Compound	Case	Theory	Remark	Thermochemical threshold energy at 0 K [eV]
electron-attachment-induced dissociation of gaseous IrS into S⁻ and a neutral iridium atom	-	PBE0-D3(BJ)//ωB97X-D3(BJ)	not checked against measurements; includes a large, rough spin-orbit shift	2.14
gas-phase dissociative ionization e⁻ + tBuNHNH2 → CH3C(CH2)(CH3)NHNH2⁺ (rearranged) + H + 2 e⁻	parent molecule: tert-butylhydrazine	ωB97M-V//ωB97X-D3(BJ)	-	8.95
dipolar dissociation (DD) channel e⁻ + ReO3(OH) → [OH]⁻ + [ReO3]⁺ + e⁻ (gas phase)	-	CCSD(T)//ωB97X-D3(BJ)	not checked against measurements; some of this molecule's thresholds have a large triples correction	13.17
the gas-phase dissociative ionization e⁻ + TaF2(NH2) → TaF2 + NH2⁺ + 2 e⁻	-	PBE0-D3(BJ)//ωB97X-D3(BJ)	not checked against measurements; a ground state's spin is unsure	15.41
gas-phase electron-impact dissociative ionization Co(CO)2(NO)(PH3) + e⁻ → NO⁺ + Co(CO)2(PH3) + 2e⁻	-	r2SCAN-D4//ωB97X-D3(BJ)	not checked against measurements	12.33
gas-phase dissociative electron attachment e⁻ + Fe(OH)(Me-amd) → Fe(OH)⁻ + Me-amd	Me-amd: N,N'-dimethylacetamidinato	PBE0-D3(BJ)//ωB97X-D3(BJ)	not checked against measurements	2.85
electron-impact dissociative attachment of InH2Br gas forming InH2 and Br⁻	-	PBE0-D3(BJ)//ωB97X-D3(BJ)	not checked against measurements	0.39
gas-phase ion-pair formation e⁻ + SnMe(NMe2)2 → Sn(NMe2)2⁺ + CH3⁻ + e⁻	-	B2GP-PLYP-D3(BJ)//ωB97X-D3(BJ)	not checked against measurements	7.94